With MS-PBEl, we obtain for WN (P6_3mc, #186) (remark: doubtful: it includes the strain energy of another functional's geometry) a ΔE (vs. Cm phase) of 301.7 meV atom⁻¹.